First-principles data

r²SCAN gives the point defect O_i in spinel Co3S4 a binding energy of one added O atom of 0.26 eV, a volume that one added O atom takes up of 9.3 Å³ and a change of the cell's net moment with one O atom added of 0.00 μB.

r²SCAN gives the point defect O_i in Ti3Nb2Mo (P2_1/m, no. 11) a binding energy of one added O atom of 4.94 eV, a volume that one added O atom takes up of 6.5 Å³ and a change of the cell's net moment with one O atom added of 0.00 μB.

r²SCAN predicts that interstitial O in Mo3Si4 (I4/mmm) has a binding energy of one added O atom of -0.45 eV, a volume that one added O atom takes up of 11.4 Å³ and a change of the cell's net moment with one O atom added of 0.00 μB.

r²SCAN predicts that interstitial O in Ti5TaC5 (C2/m) has a binding energy of one added O atom of 5.81 eV, a volume that one added O atom takes up of -0.3 Å³ and a change of the cell's net moment with one O atom added of 0.00 μB.

r²SCAN gives interstitial O in MnFe7 (I4/mmm) (remark: with a doubt in its output) a binding energy of one added O atom of 1.97 eV.

r²SCAN gives interstitial O in NiIr3Si2 (P-4m2) a binding energy of one added O atom of -0.02 eV, a volume that one added O atom takes up of 9.6 Å³ and a change of the cell's net moment with one O atom added of 0.00 μB.

r²SCAN predicts that the point defect O_i in FeGa (R-3m, no. 166) has a binding energy of one added O atom of 1.18 eV, a volume that one added O atom takes up of 8.9 Å³ and a change of the cell's net moment with one O atom added of 0.40 μB.

r²SCAN predicts that interstitial O in HgZn2O3 (Fdd2) has a binding energy of one added O atom of -1.28 eV, a volume that one added O atom takes up of 10.3 Å³ and a change of the cell's net moment with one O atom added of 0.00 μB.